{"compound": "V_O near the SiO2/4H-SiC(1-100) interface", "system": "within a-SiO2, 4.4 Å beyond interface 1, first shell of 2 Si", "method": "TASK", "remark": "one site in one model; a metastable level in HSE06; the same calculation in HSE06 missed its lab check", "trap energy E_T − E_V for the +2/+1 transition, with E_V of 4H-SiC [eV]": 0.85}